crystal  symmetry  system  theory  remark  result
the reaction Al(N(CH3)2)* + H* → Al* + HN(CH3)2* on Al/Ir-terminated IrAl(110)  -  -  harmonic transition-state theory on r2SCAN+rVV10//rev-vdW-DF2  the same calculation in rev-vdW-DF2 missed its lab check on barriers; the saddle has no imaginary mode on a rigid slab; the saddle is only one stage's, and another may be higher; DFT didn't follow the whole path  log10 of the site-normalized forward rate constant in s⁻¹ at unit coverages, 200 °C -5.2; log10 of the site-normalized forward rate constant in s⁻¹ at unit coverages, 300 °C -2.3; log10 of the site-normalized forward rate constant in s⁻¹ at unit coverages, 400 °C -0.3; lg(k_rev/s⁻¹) at 300 °C, site-normalised, unit coverages 8.8
polar orthorhombic (Pca21) Hf0.5Zr0.5O2 with Y on 6.25% of the cation sites and compensating vacancies on 1.56% of the O sites  -  (111) film at -3% biaxial strain, one quasi-random Hf15Zr15Y2O63 cell, single domain, axis 1 the long one and 3 along the polarization as counted from fluorite  DFT (r2SCAN)  not checked against measurements  clamped-film piezoelectric coefficient d33,f along the film normal -5.26 pm/V
5-layer stack of BN in Ab Ca Ac Ca Ac stacking  -  sites lettered from the bottom, anions in capitals  optB86b-vdW  not checked against measurements  valence band maximum with respect to the top-surface vacuum level -6.000 eV; vacuum-aligned CBM (top-side vacuum reference) -1.751 eV
ligand redistribution Ni(CH2CHCH2)2(g) + AlCl3(g) → Ni(CH2CHCH2)Cl(g) + Al(CH2CHCH2)Cl2(g)  -  -  ωB97M-V//ωB97X-D3(BJ)  not checked against measurements; a lower saddle may exist  H(TS) − ΣH(isolated starting reactants) at 298 K for step 1 of 2 on the singlet path -45.7 kJ mol⁻¹
1T-ZrS2 (monolayer, free-standing), defect: K adatom  -  -  rev-vdW-DF2  depends on the cell's size; not checked against measurements  E^f[D^0] with bcc K as the K reservoir -2.10 eV
hexagonal La2O3  -  Cu(La), in its lowest form at each charge  hybrid DFT (HSE06)  the supercell may bias an open shell's anisotropy; not checked against measurements  ε(-1/-2) − E_VBM at ΔV/V = -1.5% (hydrostatic) 2.636 eV; ε(-1/-2) − E_VBM at ΔV/V = +1.5% (hydrostatic) 2.408 eV; (-1/-2) charge transition level above the VBM at +2% biaxial strain in the (001) plane 2.418 eV; (-1/-2) charge transition level above the VBM at -1% strain under uniaxial stress along [100], most favorable defect orientation 2.501 eV; (-1/-2) charge transition level above the VBM at +1% strain under uniaxial stress along [100], most favorable defect orientation 2.535 eV
the aqueous cleavage of the Si-O bond of Si(OH)F2-OH by F⁻  -  3 further explicit waters, etchant at 1 mol/L, associative path  ωB97M-V/SMD//B3LYP-D4  this method missed its lab check  Gibbs free energy of association of the separated reactants into the reactant complex at 25 °C 5.4 kJ mol⁻¹; G(TS1) − G(separated reactants) for Si–F formation at 25 °C 16.4 kJ mol⁻¹; relative Gibbs energy of intermediate 1 (adduct, 25 °C, separated reactants = 0) -14.0 kJ mol⁻¹; Gibbs energy at 25 °C of the second transition state, where the silicon–oxygen bond forms, referenced to infinitely separated reactants 22.3 kJ mol⁻¹; relative Gibbs energy of the adduct INT2 (25 °C, separated reactants as zero) 20.5 kJ mol⁻¹; Gibbs free energy change at 25 °C from the separated reactants to the third transition state (2 H transfers) 54.2 kJ mol⁻¹
shorted FeCAP made of (001)-oriented Pca21 Hf0.5Zr0.5O2 and (0001)-oriented, boron-terminated ZrB2 electrodes  -  8 cation planes thick, ordered alloy, AlB2-type ZrB2 strained to fit the film, abrupt single-domain model, polarization counted from cubic fluorite  r2SCAN+rVV10  not checked against measurements  Pz(film center)/Pz(bulk) 115 %
SiO2 (amorphous, Si:OH = 6:1, model formula Si36O75H6)  -  reaction Si-O + H2 → Si-H + H-O of one molecule with one Si-O bond, at one 1.63 Å bond picked for a low transition state, with the attacked Si bonded to 4 O, and the leaving O to 2 Si at an angle of 138° to the bond  rev-vdW-DF2 on r2SCAN+rVV10 geometries  barely checked against measurements; the glass is a bond-switching model; probably about 0.2 eV too low, to judge by coupled cluster on molecules  saddle-point energy (isolated molecule + pristine glass taken as zero) 2.04 eV; activation energy Ea from the lowest-energy pre-reaction state at the bond 2.16 eV
amorphous oxide with a metal composition of In:Ga:Zn = 1:2:1  -  Zn atom (bonded to 5 O at 1.88 to 2.48 Å), defect-free, quenched sample 1  DFT (r2SCAN)  such values missed their lab check; a learned potential made the glass  ⁶⁷Zn C_Q 31.9 MHz; electric-field-gradient (EFG) asymmetry η 0.20
t-ZrO2 (P42/nmc)  -  clamped to the polar phase's (101) plane at -3% biaxial strain, in its own lowest orientation  DFT (PBEsol)  not checked against measurements  orientationally averaged ε∞ 5.57
indium zinc oxide (amorphous, 1 In per 5 Zn)  -  O atom (bonded to 4 Zn; to 5 Zn without the defect; 2.62 Å from the defect) at an O vacancy holding one H (charge +1; as H on metal; the missing O was bonded to 4 Zn; nearest metals Zn at 2.0 Å, Zn at 2.1 Å, Zn at 2.2 Å, Zn at 2.6 Å and Zn at 3.6 Å)  DFT (r2SCAN)  not checked against measurements; a learned potential made the glass; includes a lasting rearrangement of the glass; without the cell's charged background, about 0.2 eV higher per unit of positive charge; with the core hole its sign may differ  O 1s binding energy shift in the initial-state approximation, relative to the O mean in the pristine film 0.16 eV; initial-state contribution to the O 1s binding energy shift, referenced to the same atom with no defect present -0.04 eV
gaseous CFCl3⁻  -  doublet, much stretched, anion of: trichlorofluoromethane  ωB97X-D3(BJ)  -  net Hirshfeld charge on the C atom -0.01 e; net Hirshfeld charge on the F atom -0.11 e; least positive chlorine partial atomic charge (Hirshfeld) -0.63 e; max. Hirshfeld charge on one Cl atom -0.12 e; Hirshfeld Nα − Nβ for the C atom 0.49; Hirshfeld Nα − Nβ for the F atom 0.05
β-Ga2O3  C2/m, monoclinic  F(O)-N(O), charge +1, spin 1/2, on the O site with 3 Ga at a mean 1.91 Å and the O site with 3 Ga at a mean 1.87 Å, about C1 symmetry, nucleus: Ga with 3 O at 1.83 to 1.86 Å and 1 N at 1.90 Å, 1.9 Å from the atom with the most spin  PBEsol on HSE06 geometries  the isotropic part lacks core polarization  gallium-69 contact hyperfine constant -108 MHz; dipolar hyperfine coupling T(⁶⁹Ga) (A∥ = A_iso + 2T) 2.55 MHz
gas-phase negative ion formation via e⁻ + NF2Cl → NF2 + Cl⁻  -  -  CCSD(T)//ωB97X-D3(BJ)  not checked against measurements  Eth (thermochemical, 0 K) -2.05 eV
H-terminated Ge(100)-(2×1), one H per surface dimer atom  -  reaction Ge-H* + Ge2H6 → Ge-GeH2(GeH3)* + H2, 1.28 nm² cell  r2SCAN+rVV10  -  H-H separation at the saddle point (bond formed in the reaction) 0.84 angstrom; Ge-Ge separation at the saddle point (bond formed in the reaction) 3.78 angstrom; Ge-H interatomic distance at the TS geometry (shorter of two bonds broken in the reaction) 2.03 angstrom; longer of the two scissile Ge–H bond lengths in the TS geometry 2.15 angstrom; lower limit of the transition-state imaginary frequency 389 1/cm; zero-point correction to the activation energy measured from the separated reactants -0.02 eV
InGaZnO4 in a low-density amorphous state at 4.75 g/cm³  -  metal with a share of the trapped electrons at an O vacancy (charge 0)  HSE06 ΔSCF on r2SCAN geometries  not checked against measurements; a learned potential made the glass; some sites aren't minima in HSE06; some sites include a lasting rearrangement of the glass  mean Ga 2p core-level binding-energy shift over 16 Ga sites (relative to the Ga mean in the defect-free film) -0.47 eV; Ga 2p BE shift vs. the defect-free film's Ga mean (lowest of 16 Ga sites) -1.01 eV; ΔBE(Ga 2p) relative to the Ga mean in the defect-free film (max of 16 Ga sites) -0.07 eV; site-to-site variation (1σ) in the Ga 2p core-level shift across the 16 sites where the atom in question is Ga 0.32 eV; mean In 3d core-level binding-energy shift over 32 In sites (relative to the In mean in the defect-free film) -0.30 eV; In 3d BE shift vs. the defect-free film's In mean (lowest of 32 In sites) -1.17 eV
tetragonal (P42/nmc) HfO2 with Si on 6.25% of the cation sites  -  clamped to the polar phase's (001) plane at +2% biaxial strain, in its own lowest orientation, one quasi-random Hf30Si2O64 cell  r2SCAN+rVV10  the tetragonal cell is distorted, and is tetragonal only on average  average Born effective charge of Si 3.92 e; average Born effective charge of Hf 5.10 e; average Born effective charge of O -2.51 e
Pca2₁ ZrO2 with In on 3.12% and Ta on 3.12% of the cation sites  -  stress-free, one quasi-random Zr30InTaO64 cell  DFT (LDA)  -  mean static dielectric constant at fixed strain 24.6; clamped static relative permittivity along a (long axis) 21.4; constant-strain static dielectric constant, b-axis component 26.9; polar-axis (c) static dielectric constant, strain-clamped 25.5
intermetallic TaAl3  I4/mmm, tetragonal  (100) cleavage, D022 structure, cut between atomic planes 1.92 Å apart, with Ta and Al outermost on both sides  PBEsol on rescaled r2SCAN geometries  not checked against measurements  relaxed cleavage energy (sum over both faces, 1×1 cell) 4.30 J m⁻²; rigid W_sep (both faces together, unrelaxed) 4.42 J m⁻²; σ_max of the rigid traction–separation curve (estimated at the r²SCAN peak position) 30.1 GPa
reaction CH3C(O)OOH + Ge(OH)3(SnH3) → CH3COOH + Ge(OH)3(OSnH3) in aqueous solution  -  undissociated molecules at 1 mol/L in pure water, no explicit solvent  LC-ωPBE-D3(BJ)/SMD//B3LYP-D4  checked against only a few measurements  Gibbs free energy of reaction at 25 °C -361.1 kJ mol⁻¹
free pair of neutral oxygen and xenon atoms  -  lowest electronic state found, relative to the separate atoms  scalar-relativistic CCSD(T)  not checked against measurements  interatomic potential at 1.8 Å 0.629 eV; interatomic potential at 2 Å 0.537 eV; interatomic potential at 2.2 Å 0.811 eV; interatomic potential at 2.4 Å 0.413 eV; interatomic potential at 2.6 Å 0.195 eV; interatomic potential at 2.8 Å 0.079 eV
clean Cu(111)  -  C atom (bonded to 3 H and I) of intact adsorbed CH3I, coverage 1.14 per nm²  RPBE ΔSCF on r2SCAN+rVV10 geometries  its lab check passed, but had no case like this  C 1s core-level binding energy (CLBE, Fermi-level reference, aligned to one measured peak) 284.25 eV
the gas-phase reaction AgCl(C2H4) → AgCl + C2H4  -  -  CCSD(T)//PBE0-D3(BJ)  not checked against measurements  reaction enthalpy for bond cleavage at 298 K 116.1 kJ mol⁻¹